Computed values

PET-OMat-S (machine-learned potential) gives KBS2 (space group R3m) a formation energy of -0.23 eV/atom. PBE+D3(BJ) gives PtS2 (space group Pa-3) a formation energy of -0.24 eV/atom. Measurements on PtS2 (P-3m1) find a formation enthalpy of -26.64 kcal/mol (298 K). PBEsol gives GaAlN2 (space group P4/mmm) a formation energy of -0.73 eV/atom. AM05 gives Zn5S3Se2 (space group R3m) (remark: doubtful: it includes the strain energy of another functional's geometry) a formation energy of -0.70 eV/atom. PBE predicts that BiMn2PO6 (space group R3m) has a formation energy of -1.47 eV/atom. PBEsol predicts that HfNbTi2O8 (space group Cm) has a formation energy of -3.08 eV/atom. PBEsol+D3(BJ) predicts that AuCuO (space group Cmme) (remark: doubtful: it includes the strain energy of another functional's geometry) has a formation energy of 0.02 eV/atom. MACE-MPA-0 (machine-learned potential) predicts that Ni2Fe3 (space group Immm) has a formation energy of 0.01 eV/atom. PBE gives Al2Ga2AsPSb2 (space group Pm) a formation energy of -0.25 eV/atom. revTPSS predicts that WSe3 (space group P-1) has a formation energy of -0.02 eV/atom. r2SCAN predicts that a freestanding sheet of Ga2SeS has a formation energy of -0.73 eV/atom. PET-OMat-S (machine-learned potential) gives MnNiB2P2 (space group Pm) a formation energy of -0.04 eV/atom. vdW-DF-C09 gives Mo2MnFe (space group P4/mmm) (remark: doubtful: it includes the strain energy of another functional's geometry) a formation energy of 0.16 eV/atom. PBE gives KLaTi2O6 (space group Fm-3m) a formation energy of -2.99 eV/atom. RPBE predicts that LaBiFe2O6 (space group R3) has a formation energy of -1.69 eV/atom. LDA gives InGaSb2 (space group Cm) a formation energy of -0.10 eV/atom.